| Formula | Space group | Theory | Remark | Energy of mixing from Nb3AsP2 and Ta3AsP2 in the Cm structure [meV/atom] |
|---|---|---|---|---|
| Ta5NbAs2P4 | Cm | WC | doubtful: it includes the strain energy of another functional's geometry | 2.371 |
| TaNb2AsP2 | Cm | WC | doubtful: it includes the strain energy of another functional's geometry | 0.573 |